With HSE, we obtain for Ga2Si2O7 (C2/m) (-3.6% uniaxial strain along [001]) a computed Eg (direct) of 5.636 eV.
With DSH, we obtain for Na4WO5 (I4) a computed Eg (direct) of 7.421 eV.